DFT results

According to PW91, a two-dimensional crystal of Cu₂WS₂Se₂ (remark: doubtful) has an electron affinity χ of 4.04 eV. According to GGA-PBE, Li₂BaMgAsPO₈ in P3 has a calculated VBM–CBM gap of 4.00 eV. According to rSCAN, NaCl-type KBr (external pressure of 3 GPa) has a harmonic average of the effective mass of holes over crystal directions of 1.134 m0. At the r²SCAN level, CdHgZnTe₃ in P3m1 (remark: without LO-TO splitting) shows a highest phonon wavenumber at q = 0 (without LO–TO splitting) of 177 cm^-1. According to r2SCAN+rVV10, ordered PbS₀.₂₅Se₀.₇₅ in Pmm2 has a calculated VBM–CBM gap of 0.56 eV. According to RPBE, ordered Hf₀.₂₅Ti₀.₇₅ in P-6m2 (keeping the HfZr₃ lattice) has a density of states within about 0.2 eV of the Fermi energy of 1.392 states/eV per atom and a ⟨vF⟩ of 2.201 10⁵ m/s. At the GGA-PBEsol level, NbCrN₂ in P4/mmm (uniaxial strain ∥ [100]: -1.5%) shows a c-axis lattice parameter of 4.231 Å, a mass density of 7.485 g/cm3, a nearest-neighbor distance averaged over all atoms of 2.116 Å, a smallest first-neighbour distance of niobium of 2.116 Å, a maximum first-shell Nb–neighbour separation r_max of 2.129 Å and a mean lateral strain ε_lat of 0.399 %. According to GGA-PBE, ordered In₀.₅Ga₀.₅As₀.₅Sb₀.₅ in R3m (biaxial ε∥ = +1%, (0001) plane) has a perpendicular strain ε⊥ along the (0001) normal of -0.470 %. At the GGA-PBEsol level, ZnAl in Pm-3m shows a formation enthalpy of 0.13 eV/atom. At the GGA-PBEsol level, YNbO₄ in P2₁ shows a formation enthalpy of -3.22 eV/atom. At the r²SCAN level, WPb₂ in P6₄22 shows a total DOS at the Fermi energy of 0.616 states/eV per atom, a G_VRH of 36.25 GPa, an E_Hill of 97.45 GPa, a stiffness matrix element C11 of 132.0 GPa, a stiffness matrix element C12 of 71.41 GPa and a stiffness matrix element C13 of 89.68 GPa. According to PET-MAD-S 1.6 (machine-learned potential), ordered Sn₀.₄₃₇₅Ge₀.₁₂₅Si₀.₄₃₇₅ in P3m1 has a G_VRH of 28.44 GPa, an E_Hill of 73.31 GPa, a stiffness matrix element C11 of 96.06 GPa, a stiffness matrix element C12 of 36.24 GPa, a stiffness matrix element C13 of 34.71 GPa and a stiffness matrix element C33 of 118.9 GPa. At the GGA-PBEsol level, CdS in P63mc shows a calculated lowest direct band-gap energy E_dir of 0.893 eV. In experiments on CdS (sphalerite, F-43m), the band gap is 2.4 eV. According to GGA-PBEsol, ordered Cu₃Ta₀.₅Nb₀.₅Te₄ in P-42m (biaxial ε∥ = -1.6%, (110) plane) has an E_strained − E_unstrained of 3.260 meV atom⁻¹ and a mean biaxial stress (tension positive) of -1.281 GPa. According to Stillinger-Weber (force field), Cd2Zn3S3Se2 in R3m has an atomic volume of 22.9 Å³/atom. At the WC level, ScCu₂GaO₄ in P-3m1 (remark: doubtful) shows a harmonic average of the effective mass of holes over crystal directions of 1.467 m0.